Calculated properties

According to vdW-DF-C09, Al5Cu3NiRu (P4mm) has an electronic DOS in a window of about ±0.2 eV centered on the Fermi energy of 0.221 states/eV per atom.
At the PET-OMat-S (machine-learned potential) level, Cr2V2W (R-3m) shows an atomic volume of 13 Å^3/atom.
According to HSE03, KLuS2 (P6_3/mmc) has a theoretical direct gap Eg,dir of 4.021 eV and a mh* (harmonic average over directions) of 0.611 mₑ.
According to r2SCAN, ordered Ba0.5Sr0.5InSb (P-3m1) (at the lattice parameters of BaSrAg2Sb2) has an electronic DOS in a window of about ±0.2 eV centered on the Fermi energy of 0.206 states/eV per atom.
According to r2SCAN+SOC, AuCuZn2 (Pmmn) (-2.4% biaxial strain in the (001) plane) has an electronic DOS in a window of about ±0.2 eV centered on the Fermi energy of 0.277 states/eV per atom.
According to LDA, BaMn4P4Y (P4/mmm) (remark: doubtful) has a ΔHf of -1.0 eV atom⁻¹.
According to r2SCAN, FePd7 (Fm-3m) (biaxial ε∥ = +1.5%, (110) plane) has an electronic DOS in a window of about ±0.2 eV centered on the Fermi energy of 1.047 states/eV per atom, a near-EF spin polarization of -58.82 %, a maximum site-projected spin moment of 3.648 μB, an orbital moment of the most magnetic element of 0.066 μB, a strain energy per atom of 5.827 meV/atom and a mean in-plane stress (negative in compression) of 4.209 GPa.
According to r2SCAN, Sr3Ga2As4 (C2/c) (-1.6% biaxial strain in the (100) plane) has a mh* (harmonic average over directions) of 0.266 mₑ, a strain energy per atom of 4.870 meV/atom and a mean in-plane stress (negative in compression) of -1.779 GPa.